First-principles data

| Crystal | Symmetry | Functional | Distance to the next valence band [eV] |
|---|---|---|---|
| C12H11FeNO5S | P-1 | r2SCAN+rVV10 | 0.11 |
| trigonal Cs3RbW2S8 | P-3m1 | r2SCAN+rVV10 | 0.00 |
| CdZrCl6 | P-31m | r2SCAN+rVV10 | 0.00 |
| monoclinic Rb2MgBe2Se4 | C2/m | r2SCAN | 0.09 |
| monoclinic ZnTiAs2O6 | Pm | r2SCAN | 0.32 |
| monoclinic WMoO6 | P21/c | r2SCAN | 0.00 |
| triclinic Hf3ZrO8 | P-1 | r2SCAN | 0.14 |
| monoclinic Fr2BaNb2O7 | C2/m | r2SCAN | 0.00 |
| RbAsSe3 | P21 | r2SCAN+rVV10 | 0.27 |
| monoclinic LiAg5F6 | C2/m | r2SCAN | 0.04 |
| Sn4OS3 | Pmn21 | r2SCAN+rVV10 | 0.00 |
| monoclinic C10H14FN5O5 | P21 | r2SCAN+rVV10 | 0.09 |
| triclinic C28H22Cl2N2 | P-1 | r2SCAN+rVV10 | 0.95 |
| LuCu2ScO2Se2 | P4mm | r2SCAN | 0.00 |
| tetragonal Ruddlesden-Popper Sr3Hf2O7 | I4/mmm | r2SCAN | 0.00 |
| rhombohedral PbCd(BO3)2 | R-3 | r2SCAN | 0.35 |
| triclinic Ca5AlTi3NbSi5O25 | P-1 | r2SCAN | 0.01 |
| C20H24N2O10 | P-1 | r2SCAN+rVV10 | 0.41 |
| triclinic C22H22Ag2N8O6S2 | P-1 | r2SCAN+rVV10 | 0.03 |
| trigonal Na14Mg2O9 | P-3 | r2SCAN | 0.00 |
| rhombohedral CsRbAl2Br8 | R-3 | r2SCAN+rVV10 | 0.00 |
| Mo3Te2Se4 | P-6m2 | r2SCAN+rVV10 | 0.66 |
| orthorhombic LiPbPaS4 | Imma | r2SCAN+rVV10 | 0.02 |
| Cs2Ce2Se5 | Cmce | r2SCAN+rVV10 | 0.00 |
| monoclinic Ag2CdSiTe3Se | Cm | r2SCAN+rVV10 | 0.03 |
| Rb2LiRhCl6 | P-3m1 | r2SCAN+rVV10 | 0.00 |
| triclinic C11H5F4NO | P-1 | r2SCAN+rVV10 | 0.01 |
| LuBiV2O8 | I-4m2 | r2SCAN | 0.70 |
| orthorhombic Rb2BiMoO4(PO4) | Ibca | r2SCAN | 0.00 |
| monoclinic Ac2AuP2O | C2/m | r2SCAN | 0.44 |
| monoclinic Sr2CrO5 | C2/m | r2SCAN | 0.59 |
| triclinic Mg7(HAsO4)4(AsO4)2 | P-1 | r2SCAN | 0.08 |